Simulation summary

Q: What does LAK with a full core hole on r2SCAN geometries give for an O atom (neighbours Ga at 1.85 Å (which has 4 O), Ga at 1.91 Å (5 O), Ga at 2.05 Å (5 O); 2.34 Å from the defect) at an O vacancy (charge +2; the missing O was bonded to 1 In and 2 Ga; nearest metals Ga at 2.1 Å, Ga at 2.3 Å, Ga at 2.5 Å, In at 2.9 Å and Ga at 2.9 Å) in amorphous In-Ga-Zn oxide (In:Ga:Zn = 1:4:1) (1 eV broadening, energy scale calibrated to ZnO's measured peak) (remark: not checked against measurements; a learned potential made the glass)?
A: The peak cross-section of the O K-edge absorption (1st of 3 peaks) is 1.15 Mb, the peak cross-section of the O K-edge absorption (2nd of 3 peaks) is 0.72 Mb and the peak cross-section of the O K-edge absorption (3rd of 3 peaks) is 0.71 Mb.

Task: estimate the r2SCAN with a full core hole result for an O atom (neighbours Zn at 2.11 Å (which has 4 O), In at 2.14 Å (6 O), In at 2.23 Å (5 O), In at 2.26 Å (5 O)) in amorphous ternary oxide containing indium and zinc in a mole ratio of 1 to 1 (quenched, defect-free, sample ID 7, 1 eV broadening applied, energy calibrant: measured ZnO peak) (remark: not checked against measurements; a learned potential made the glass).
Answer: peak cross-section of the O K-edge absorption (1st of 3 peaks) 1.07 Mb, peak cross-section of the O K-edge absorption (2nd of 3 peaks) 0.69 Mb and peak cross-section of the O K-edge absorption (3rd of 3 peaks) 0.45 Mb

Q: What does r2SCAN with half a core hole give for an O atom (neighbours In at 2.13 Å (which has 6 O), In at 2.14 Å (5 O), In at 2.16 Å (6 O)) in amorphous In-Ga oxide (In:Ga = 1:1) (defect-free, quenched sample 5, 1 eV broadening, energy scale calibrated to ZnO's measured peak) (remark: not checked against measurements; a learned potential made the glass)?
A: The peak cross-section of the O K-edge absorption (1st of 3 peaks) is 1.32 Mb, the peak cross-section of the O K-edge absorption (2nd of 3 peaks) is 0.99 Mb and the peak cross-section of the O K-edge absorption (3rd of 3 peaks) is 0.97 Mb.

Q: What does r2SCAN with half a core hole give for an O atom (neighbours Ga at 1.83 Å (which has 4 O), Zn at 1.96 Å (4 O), Zn at 2.00 Å (4 O)) in amorphous ternary oxide containing gallium and zinc in a mole ratio of 2 to 1 (quenched, defect-free, sample ID 4, 1 eV broadening applied, energy calibrant: measured ZnO peak) (remark: not checked against measurements; a learned potential made the glass)?
A: The peak cross-section of the O K-edge absorption (1st of 2 peaks) is 1.28 Mb and the peak cross-section of the O K-edge absorption (2nd of 2 peaks) is 1.11 Mb.

Q: What does LAK with a full core hole on r2SCAN geometries give for an O atom (neighbours In at 2.09 Å (which has 6 O), In at 2.10 Å (5 O), In at 2.30 Å (6 O)) in amorphous InGaZnO4 (cooled at 270 K/ps) (defect-free, quenched sample 8, rearranged to a lower form, 1 eV broadening, energy scale calibrated to ZnO's measured peak) (remark: not checked against measurements; a learned potential made the glass)?
A: The peak cross-section of the O K-edge absorption (1st of 3 peaks) is 0.95 Mb, the peak cross-section of the O K-edge absorption (2nd of 3 peaks) is 0.78 Mb and the peak cross-section of the O K-edge absorption (3rd of 3 peaks) is 0.42 Mb.

Q: What does r2SCAN with half a core hole give for an O atom (neighbours In at 2.05 Å (which has 5 O), Zn at 2.16 Å (5 O), In at 2.28 Å (6 O), In at 2.29 Å (6 O)) in amorphous In-Ga-Zn-O (In:Ga:Zn = 2:1:3) (quenched, defect-free, sample ID 6, 1 eV broadening applied, energy calibrant: measured ZnO peak) (remark: not checked against measurements; a learned potential made the glass)?
A: The peak cross-section of the O K-edge absorption (1st of 2 peaks) is 1.12 Mb and the peak cross-section of the O K-edge absorption (2nd of 2 peaks) is 0.98 Mb.

Task: estimate the LAK with a full core hole on r2SCAN geometries result for an O atom (neighbours Ga at 1.85 Å (which has 4 O), Ga at 1.87 Å (4 O), Ga at 1.91 Å (4 O)) in amorphous ternary oxide containing gallium and zinc in a mole ratio of 5 to 1 (quenched, defect-free, sample ID 4, 1 eV broadening applied, energy calibrant: measured ZnO peak) (remark: not checked against measurements; a learned potential made the glass).
Answer: peak cross-section of the O K-edge absorption (1st of 2 peaks) 1.27 Mb and peak cross-section of the O K-edge absorption (2nd of 2 peaks) 0.42 Mb

Q: What does r2SCAN with a full core hole give for an O atom (neighbours In at 2.04 Å (which has 6 O), Zn at 2.09 Å (5 O), In at 2.23 Å (6 O), In at 2.26 Å (7 O)) in amorphous In-Ga-Zn-O (In:Ga:Zn = 2:1:1) (quenched, defect-free, sample ID 8, 1 eV broadening applied, energy calibrant: measured ZnO peak) (remark: not checked against measurements; a learned potential made the glass)?
A: The peak cross-section of the O K-edge absorption (1st of 5 peaks) is 0.90 Mb, the peak cross-section of the O K-edge absorption (2nd of 5 peaks) is 0.60 Mb, the peak cross-section of the O K-edge absorption (3rd of 5 peaks) is 0.71 Mb, the peak cross-section of the O K-edge absorption (4th of 5 peaks) is 0.72 Mb and the peak cross-section of the O K-edge absorption (5th of 5 peaks) is 0.39 Mb.

Task: estimate the r2SCAN with half a core hole result for an O atom (neighbours Zn at 1.93 Å (which has 4 O), Zn at 2.07 Å (3 O), In at 2.16 Å (6 O), In at 2.41 Å (6 O); 3.54 Å from the defect) at an O vacancy (charge 0; the missing O was bonded to 1 In and 2 Zn; nearest metals Zn at 1.7 Å, In at 1.8 Å, Zn at 2.4 Å, In at 3.5 Å and In at 3.5 Å) in amorphous ternary oxide containing indium and zinc in a mole ratio of 2 to 1 (broadened by 1 eV, energy scale aligned to the experimental peak of ZnO) (remark: not checked against measurements; a learned potential made the glass; includes a lasting rearrangement of the glass).
Answer: peak cross-section of the O K-edge absorption (1st of 2 peaks) 1.33 Mb and peak cross-section of the O K-edge absorption (2nd of 2 peaks) 0.60 Mb

Task: estimate the r2SCAN with half a core hole result for an O atom (neighbours Ga at 1.94 Å (which has 3 O), Ga at 1.94 Å (5 O), In at 2.12 Å (6 O); 3.54 Å from the defect) at an O vacancy (charge 0; the missing O was bonded to 3 Ga; nearest metals Ga at 1.9 Å, Ga at 2.2 Å, Ga at 2.4 Å, Ga at 2.6 Å and Ga at 3.9 Å) in amorphous ternary oxide containing indium and gallium in a mole ratio of 1 to 5 (broadened by 1 eV, energy scale aligned to the experimental peak of ZnO) (remark: not checked against measurements; a learned potential made the glass).
Answer: peak cross-section of the O K-edge absorption (1st of 3 peaks) 0.82 Mb, peak cross-section of the O K-edge absorption (2nd of 3 peaks) 0.92 Mb and peak cross-section of the O K-edge absorption (3rd of 3 peaks) 1.08 Mb

Task: estimate the r2SCAN with a full core hole result for an O atom (neighbours Ga at 1.99 Å (which has 5 O), In at 2.09 Å (4 O), In at 2.15 Å (5 O), In at 2.65 Å (6 O)) in amorphous In-Ga oxide (In:Ga = 2:1) (defect-free, quenched sample 4, rearranged to a lower form, 1 eV broadening, energy scale calibrated to ZnO's measured peak) (remark: not checked against measurements; a learned potential made the glass).
Answer: peak cross-section of the O K-edge absorption (1st of 2 peaks) 0.70 Mb and peak cross-section of the O K-edge absorption (2nd of 2 peaks) 0.82 Mb

Task: estimate the r2SCAN with a full core hole result for an O atom (of a hydroxyl; neighbours Ga at 2.08 Å (which has 6 O), In at 2.14 Å (5 O), Ga at 2.16 Å (5 O); H at 0.992 Å; 0.99 Å from the defect) at interstitial H (charge +1; as a hydroxyl; nearest metals In at 2.6 Å, Ga at 2.6 Å, Ga at 2.7 Å, In at 2.9 Å and In at 2.9 Å) in amorphous ternary oxide containing indium and gallium in a mole ratio of 3 to 1 (broadened by 1 eV, energy scale aligned to the experimental peak of ZnO) (remark: not checked against measurements; a learned potential made the glass).
Answer: peak cross-section of the O K-edge absorption (1st of 2 peaks) 1.70 Mb and peak cross-section of the O K-edge absorption (2nd of 2 peaks) 0.90 Mb

Q: What does LAK with a full core hole on r2SCAN geometries give for an O atom (neighbours Zn at 1.97 Å (which has 4 O), In at 2.20 Å (3 O), In at 2.23 Å (6 O), In at 2.41 Å (6 O); 2.62 Å from the defect) at an O vacancy (charge 0; the missing O was bonded to 1 In and 2 Zn; nearest metals In at 1.3 Å, Zn at 1.7 Å, Zn at 2.7 Å, Zn at 2.8 Å and Zn at 3.2 Å) in amorphous In-Ga-Zn oxide (In:Ga:Zn = 5:1:6) (1 eV broadening, energy scale calibrated to ZnO's measured peak) (remark: not checked against measurements; a learned potential made the glass; includes a lasting rearrangement of the glass)?
A: The peak cross-section of the O K-edge absorption (1st of 2 peaks) is 1.28 Mb and the peak cross-section of the O K-edge absorption (2nd of 2 peaks) is 0.73 Mb.

Q: What does r2SCAN with half a core hole give for an O atom (neighbours Ga at 1.87 Å (which has 4 O), Zn at 1.96 Å (4 O), Zn at 1.99 Å (4 O), Ga at 2.21 Å (5 O)) in amorphous ternary oxide containing gallium and zinc in a mole ratio of 1 to 5 (quenched, defect-free, sample ID 6, 1 eV broadening applied, energy calibrant: measured ZnO peak) (remark: not checked against measurements; a learned potential made the glass)?
A: The peak cross-section of the O K-edge absorption (1st of 3 peaks) is 1.18 Mb, the peak cross-section of the O K-edge absorption (2nd of 3 peaks) is 0.89 Mb and the peak cross-section of the O K-edge absorption (3rd of 3 peaks) is 0.42 Mb.

Q: What does r2SCAN with half a core hole give for an O atom (neighbours In at 2.07 Å (which has 5 O), In at 2.12 Å (6 O), In at 2.14 Å (6 O)) in amorphous In-Ga-Zn-O (In:Ga:Zn = 10:1:1) (quenched, defect-free, sample ID 7, 1 eV broadening applied, energy calibrant: measured ZnO peak) (remark: not checked against measurements; a learned potential made the glass)?
A: The peak cross-section of the O K-edge absorption (1st of 4 peaks) is 0.95 Mb, the peak cross-section of the O K-edge absorption (2nd of 4 peaks) is 0.93 Mb, the peak cross-section of the O K-edge absorption (3rd of 4 peaks) is 0.93 Mb and the peak cross-section of the O K-edge absorption (4th of 4 peaks) is 0.44 Mb.

Q: What does LAK with a full core hole on r2SCAN geometries give for an O atom (neighbours Zn at 1.94 Å (which has 4 O), Zn at 1.95 Å (4 O), Zn at 1.96 Å (4 O), Zn at 2.10 Å (5 O)) in amorphous ternary oxide containing gallium and zinc in a mole ratio of 1 to 2 (quenched, defect-free, sample ID 3, 1 eV broadening applied, energy calibrant: measured ZnO peak) (remark: not checked against measurements; a learned potential made the glass)?
A: The peak cross-section of the O K-edge absorption (1st of 2 peaks) is 1.13 Mb and the peak cross-section of the O K-edge absorption (2nd of 2 peaks) is 0.42 Mb.